Q: What does GGA-PBE give for Cd2SnO4 (Pbam)?
A: The enthalpy of formation is -1.32 eV atom⁻¹.